First-principles data

## O vacancy near the interface of SiO2 on both polar faces of 4H-SiC, 5.2 Å into the amorphous SiO2 from interface 1, the Si face, (0001), of 4H-SiC against SiO2, total charge 0, reaction: Si-Si + a free H atom → Si• + H-Si, or a bridge of H
HISS results
remark: one path at one site in one model; not checked against measurements
IS energy w.r.t. neutral site + H atom at infinite separation: 0.06 eV
final-state total energy relative to the neutral site and atomic H in vacuum: -2.09 eV